Task: estimate the PBEsol result for Tl3AsSe3 (space group #160).
Answer: unit-cell edge length a 9.780 Å, c-axis lattice parameter 7.054 Å, theoretical density 7.886 g/cm^3 and mean NN distance 2.715 Å
As measured, it has a = 9.8, c = 7.08 Å and a density of 7.83 g/cm³.

Task: estimate the r2SCAN result for MgCu2Zn3 (space group Cmmm).
Answer: D(E) averaged from about 0.4 eV below to about 0.4 eV above EF 0.274 states/eV per atom and max. Γ phonon freq. (computed cell) 307.3 cm-1

Task: estimate the EAM (force field) result for Ta2PtCu3 (space group #166).
Answer: Hill-averaged shear modulus GH 53.13 GPa, Young's modulus (Voigt–Reuss–Hill average) 144.2 GPa, C11 248.1 GPa, C12 143.8 GPa, C13 120.2 GPa and C33 250.9 GPa

Task: estimate the HSE06 result for RuCuAl2 (space group #160) (remark: without LO-TO splitting).
Answer: top zone-centre optical mode 356 cm-1